Task: estimate the DFT (r2SCAN) result for a neutral Ga vacancy (4-fold site) in Sc4Ga5Al (P4/m) (30-atom cell).
Answer: density of states within about 0.4 eV of the Fermi level 0.465 states/eV per atom

Q: What does PET-OMat-S (machine-learned potential) give for VIr8Ni2 (C2/m)?
A: The formation energy is -0.16 eV/atom.

Task: estimate the DFT-PBEsol result for KIrF6 (R-3m).
Answer: formation energy -1.93 eV/atom

Task: estimate the DFT-PBEsol result for AgIn8 (I4/mmm).
Answer: lowest optical phonon at the zone centre (negative if imaginary) 27.81 cm⁻¹

Task: estimate the DFT-PBEsol result for the (100) surface of Ba2ScO4 (I4/mmm) (8.3 Å thick).
Answer: density of states within about 0.2 eV of the Fermi level 1.077 states/eV per atom

Q: What does hybrid DFT (HSE06) give for Ca6MoWO12 (R-3)?
A: The density is 4.250 g/cm³, the mean distance to the nearest neighbour is 2.037 Å, the lattice constant a is 9.357 Å, the lattice constant c is 11.01 Å, the mean distance from Mo to its 6 nearest neighbours is 1.919 Å and the mean distance from W to its 6 nearest neighbours is 1.922 Å.

Task: estimate the DFT-PBEsol result for gallium substituting for arsenic (site 2 of 3) in La2RuNi3As4 (C222) (1 of 12 replaced).
Answer: substitution energy 0.39 eV

Task: estimate the hybrid DFT (HSE06) result for a neutral oxygen vacancy defect in Ca2BiO4 (Fd-3m) (cell size N_atoms = 56).
Answer: density of states within about 0.4 eV of the Fermi level 0.262 states/eV per atom

Q: What does DFT-PBEsol give for the (100) surface of MoRh4Pt4 (I4/mmm) (8.2 Å thick)?
A: The calculated band gap is 0.00 eV.

Task: estimate the r2SCAN+D3(BJ) result for the (110) surface of CaBi (P4/mmm) (10.5 Å thick).
Answer: work function 3.35 eV

Q: What does PET-OMat-S (machine-learned potential) give for Cd4HgSe5 (I-4m2)?
A: The bulk modulus is 44 GPa.

Q: What does r2SCAN+D3(BJ)-ATM give for bismuth substituting for sulfur (site 2 of 3) in Cd3Zn4S3Te4 (R3m) (1 of 9 replaced) (remark: doubtful: it includes the strain energy of another functional's geometry)?
A: The substitution energy is 2.89 eV.

Q: What does hybrid DFT (HSE06) give for the (100) surface of Cs2RbI3 (Immm) (10.6 Å thick)?
A: The electron affinity is 1.47 eV.

Q: What does vdW-DF2 give for CrMnRh6 (P4/mmm)?
A: The density of states within about 0.4 eV of the Fermi level is 1.097 states/eV per atom, the spin polarisation near the Fermi level is 28.36 % and the largest spin moment on one atom is 2.915 μB.

Q: What does DFT-PBEsol give for Hf substituting for Zr (site 3 of 3) in ZrNbCN (P3m1) (8.33% Hf)?
A: The density of states within about 0.4 eV of the Fermi level is 0.286 states/eV per atom.

Q: What does hybrid DFT (HSE06) give for the (010) surface of BaAg2VS4 (I222) (7.0 Å thick)?
A: The ionization potential is 5.94 eV.

Q: What does WC give for molybdenum substituting for titanium in Ti2InAl (P4/mmm) (1 of 16 replaced) (remark: doubtful: it includes the strain energy of another functional's geometry)?
A: The substitution energy is 0.69 eV.

Q: What does PBEsol+SOC give for CaRh2P2 (I4/mmm)?
A: The density of states within about 0.4 eV of the Fermi level is 0.530 states/eV per atom.

Task: estimate the PET-MAD-S 1.6 (machine-learned potential) result for BaRa2Al3Si3H3 (R3).
Answer: transverse speed of sound in a polycrystal 2.528 km/s and elastic Debye temperature 295.2 K

Task: estimate the HSEsol result for Ba2Ga3Sn5 (C222).
Answer: density of states within about 0.4 eV of the Fermi level 0.342 states/eV per atom

Task: estimate the HSE12s+SOC result for a 2D slab of In7GaSe8 (Cm) (2-layer stack).
Answer: calculated smallest direct gap 1.863 eV

Q: What does AM05 give for In substituting for Sn (site 2 of 2) in MgSn3 (I4/mmm) (1 in 24) (remark: doubtful: it includes the strain energy of another functional's geometry)?
A: The substitution energy is -0.06 eV.

Q: What does PET-OMAD-S+D3(BJ) (machine-learned potential) give for RbAu2AsS4 (I222) (remark: doubtful: it relaxed to a cell whose proportions differ from the given one's by over 8%)?
A: The lowest optical phonon at the zone centre (negative if imaginary) is 19.86 cm⁻¹.

Q: What does DFT (r2SCAN) give for a neutral cesium vacancy defect (4-fold site) in Cs3OsO4 (I4/mmm) (cell size N_atoms = 32)?
A: The density of states within about 0.4 eV of the Fermi level is 0.265 states/eV per atom, the spin polarisation near the Fermi level is 50.40 %, the net spin moment of the cell is 2.995 μB and the largest spin moment on one atom is 0.402 μB.

Q: What does hybrid DFT (HSE06) give for the (11-20) surface of Rb2MgFeH6 (P-3m1) (6.0 Å thick)?
A: The distance between the film's outermost nuclei is 4.631 Å and the shortest distance between two atoms is 1.623 Å.

Q: What does r2SCAN+SOC give for antimony substituting for tin in Sc6PtSn2 (P31m) (1 of 12 replaced)?
A: The density of states within about 0.4 eV of the Fermi level is 1.127 states/eV per atom.

Task: estimate the rVV10 result for a 2D slab of Sb2SSe2 (R3m) (1L).
Answer: cleavage energy 0.42 J/m2

Task: estimate the vdW-DF-cx result for the (100) surface of MgHf2Ni2 (P4/mbm) (10.8 Å thick) (remark: doubtful: it includes the strain energy of another functional's geometry).
Answer: surface energy 2.21 J/m2

Task: estimate the DFT-PBEsol result for Pb substituting for Ge in A15 Nb3Ge (Pm-3n) (1 in 8).
Answer: substitution energy 1.65 eV

Q: What does DFT (r2SCAN) give for the (10-10) surface of Co (P6/mmm) (11.2 Å thick)?
A: The density of states within about 0.2 eV of the Fermi level is 0.845 states/eV per atom, the spin polarisation near the Fermi level is -70.45 % and the largest spin moment on one atom is 1.926 μB.

Task: estimate the DFT-PBEsol result for the (110) surface of Au3CuIn (P21/c) (8.7 Å thick).
Answer: work function 4.77 eV

Task: estimate the r2SCAN+D3(BJ)-ATM result for tin substituting for bismuth in BiTaO4 (Pnc2) (1 of 4 replaced).
Answer: net spin moment of the cell 1 μB and largest spin moment on one atom 0.209 μB